Computed values

According to PBEsol, a neutral arsenic vacancy defect (site 1 of 4) in Ga<sub>3</sub>Al<sub>2</sub>PAs<sub>4</sub> [P1] (30-atom simulation cell) (remark: doubtful) has a total magnetic moment per cell of 0.138 Bohr magnetons and a maximum atom-resolved spin moment of 0.018 Bohr magnetons.
At the vdW-DF-C09 level, Mn substituting for Cr in RbCdCrCl6 [P312] (1 in 6) shows a total magnetic moment per cell of 19 Bohr magnetons and a maximum atom-resolved spin moment of 3.624 Bohr magnetons.
According to DD-r2SCANH, a neutral indium interstitial in In<sub>3</sub>GaAl<sub>4</sub>N<sub>8</sub> [Pm] (32-atom simulation cell) (remark: doubtful) has a total magnetic moment per cell of 0.250 Bohr magnetons and a maximum atom-resolved spin moment of 0.020 Bohr magnetons.
At the r2SCAN level, a neutral tantalum interstitial in VTaO<sub>4</sub> [P2/c] (24-atom simulation cell) (remark: doubtful) shows a total magnetic moment per cell of 6.999 Bohr magnetons and a maximum atom-resolved spin moment of 2.111 Bohr magnetons.